At the r²SCAN+rVV10 level, Pb4SnTe5 (R-3m) shows a theoretical density of 7.81 g cm⁻³, a signed distance to the hull of all other phases (positive above) of 3 meV atom⁻¹ and an E_coh of 3.29 eV atom⁻¹. According to r²SCAN, Lu3Ir7B2 (I4/mmm) has a theoretical density of 16.44 g cm⁻³, a signed distance to the hull of all other phases (positive above) of 270 meV atom⁻¹, an E_coh of 6.83 eV atom⁻¹ and a Fermi-level density of states of 0.46 per eV per atom. At the PBE level, RbSbSiS4 (P21) shows a theoretical density of 2.97 g cm⁻³, a signed distance to the hull of all other phases (positive above) of -32 meV atom⁻¹ and an E_coh of 3.66 eV atom⁻¹. According to r²SCAN, NaHfTaWO8 (I-4) has a theoretical density of 8.33 g cm⁻³, a signed distance to the hull of all other phases (positive above) of 71 meV atom⁻¹ and an E_coh of 6.70 eV atom⁻¹. According to PBE, V2Cr2Si3B2 (Cmmm) has a theoretical density of 5.34 g cm⁻³, a signed distance to the hull of all other phases (positive above) of 231 meV atom⁻¹, an E_coh of 5.37 eV atom⁻¹ and a Fermi-level density of states of 0.67 per eV per atom. According to r²SCAN, EuAu6Si3 (Cmmm) has a theoretical density of 12.08 g cm⁻³, a signed distance to the hull of all other phases (positive above) of 22 meV atom⁻¹, an E_coh of 3.97 eV atom⁻¹ and a Fermi-level density of states of 0.42 per eV per atom. According to r²SCAN, Ba3TiWO8 (R3m) has a theoretical density of 5.84 g cm⁻³, a signed distance to the hull of all other phases (positive above) of 50 meV atom⁻¹ and an E_coh of 6.27 eV atom⁻¹. At the r²SCAN level, NiAs-type CuSn shows a theoretical density of 8.14 g cm⁻³, a signed distance to the hull of all other phases (positive above) of 11 meV atom⁻¹, an E_coh of 3.57 eV atom⁻¹ and a Fermi-level density of states of 0.31 per eV per atom. At the r²SCAN+U level, FeVO2(OH)2 (Fdd2) shows a theoretical density of 4.35 g cm⁻³. According to r²SCAN+U+rVV10, Cs2CoBr4 (Pnma) has a theoretical density of 4.15 g cm⁻³ and a signed distance to the hull of all other phases (positive above) of -7 meV atom⁻¹. At the r²SCAN level, Y2BiO3Br3 (C2/m) shows a theoretical density of 5.81 g cm⁻³ and an E_coh of 5.13 eV atom⁻¹. According to r²SCAN, CsCu3Se2 (R-3m) has a theoretical density of 4.40 g cm⁻³, a signed distance to the hull of all other phases (positive above) of 37 meV atom⁻¹ and an E_coh of 3.42 eV atom⁻¹. According to r²SCAN+rVV10, stannite Cu2MnSnSe4 (I-42m) has a theoretical density of 5.49 g cm⁻³ and a signed distance to the hull of all other phases (positive above) of 20 meV atom⁻¹. In the lab, Cu2MnSnSe4 (I-42m) shows a density of 5.42 g/cm³ (tetragonal, X-ray density). According to r²SCAN, Ac2Mn2O7 (Cmcm) has a theoretical density of 8.28 g cm⁻³ and an E_coh of 5.89 eV atom⁻¹. According to PBE, FeAsO4 (Pc) has a theoretical density of 2.90 g cm⁻³, a signed distance to the hull of all other phases (positive above) of -45 meV atom⁻¹ and an E_coh of 4.60 eV atom⁻¹. When FeAsO4 (monoclinic, P21/c) is measured, the density is 4.32 g/cm³ (single crystal, specific gravity). At the r²SCAN level, ordered ThGe0.5Si0.5 (Cm) shows a theoretical density of 9.27 g cm⁻³, a signed distance to the hull of all other phases (positive above) of 74 meV atom⁻¹, an E_coh of 5.85 eV atom⁻¹ and a Fermi-level density of states of 0.52 per eV per atom. According to r²SCAN, Na2Ta5S12 (P31m) has a theoretical density of 5.17 g cm⁻³, an E_coh of 5.23 eV atom⁻¹ and a Fermi-level density of states of 0.50 per eV per atom. At the r²SCAN level, CuAu(SeO3)2 (P21/c) shows a theoretical density of 6.40 g cm⁻³, a signed distance to the hull of all other phases (positive above) of 62 meV atom⁻¹ and an E_coh of 3.52 eV atom⁻¹. At the r²SCAN+rVV10 level, CsCuCl3 (C2/c) shows a theoretical density of 3.83 g cm⁻³, a signed distance to the hull of all other phases (positive above) of -24 meV atom⁻¹ and an E_coh of 3.25 eV atom⁻¹. At the r²SCAN+rVV10 level, CaFeSbBr7 (P-1) shows a theoretical density of 4.08 g cm⁻³, a signed distance to the hull of all other phases (positive above) of 52 meV atom⁻¹ and an E_coh of 3.14 eV atom⁻¹. According to r²SCAN, K2OsNbO6 (P4/mmm) has a theoretical density of 6.20 g cm⁻³ and an E_coh of 5.46 eV atom⁻¹. At the PBE level, MnB (Pnma) shows a theoretical density of 6.56 g cm⁻³, a signed distance to the hull of all other phases (positive above) of 6 meV atom⁻¹, an E_coh of 5.56 eV atom⁻¹ and a Fermi-level density of states of 0.57 per eV per atom. Experiment gives MnB (FeB type, Pnma) a density of 6.45 g/cm³ (directly measured, not X-ray, direct density measurement). At the r²SCAN level, TiTa4N5 (R-3m) shows a theoretical density of 13.36 g cm⁻³, a signed distance to the hull of all other phases (positive above) of 55 meV atom⁻¹, an E_coh of 7.47 eV atom⁻¹ and a Fermi-level density of states of 0.20 per eV per atom. According to PBE, Ce3Co11B4 (P6/mmm) has a theoretical density of 8.58 g cm⁻³, a signed distance to the hull of all other phases (positive above) of 4 meV atom⁻¹, an E_coh of 5.56 eV atom⁻¹ and a Fermi-level density of states of 0.98 per eV per atom. At the PBE level, PdCl2 (Pnnm) shows a theoretical density of 3.04 g cm⁻³ and an E_coh of 2.70 eV atom⁻¹. As measured, PdCl2 (phase not stated) has a density of 4 g/cm³ (291 K) and a cohesive energy of 2.83 eV per atom (heats of formation). According to r²SCAN+rVV10, CsKS3 (Pnma) has a theoretical density of 2.92 g cm⁻³, a signed distance to the hull of all other phases (positive above) of 34 meV atom⁻¹ and an E_coh of 3.15 eV atom⁻¹. At the r²SCAN level, Pd3Tl4Pb2 (P6/mmm) shows a theoretical density of 11.76 g cm⁻³, an E_coh of 3.03 eV atom⁻¹ and a Fermi-level density of states of 0.434 per eV per atom. At the r²SCAN level, MnFe4Se4 (P-43m) shows a theoretical density of 5.31 g cm⁻³, a signed distance to the hull of all other phases (positive above) of 174 meV atom⁻¹ and an E_coh of 3.86 eV atom⁻¹. At the r²SCAN level, CeYSc2O6 (Pmn21) shows a theoretical density of 5.43 g cm⁻³, a signed distance to the hull of all other phases (positive above) of 11 meV atom⁻¹ and an E_coh of 7.14 eV atom⁻¹. At the r²SCAN level, LaPdGa (I41md) shows a theoretical density of 7.44 g cm⁻³ and a Fermi-level density of states of 0.72 per eV per atom. According to r²SCAN, Fe6ZnGa (P4/mmm) has a theoretical density of 8.07 g cm⁻³, a signed distance to the hull of all other phases (positive above) of 16 meV atom⁻¹, an E_coh of 4.09 eV atom⁻¹ and a Fermi-level density of states of 0.44 per eV per atom. According to PBE, KFeO2 (Pna21) has a theoretical density of 3.20 g cm⁻³ and an E_coh of 4.54 eV atom⁻¹.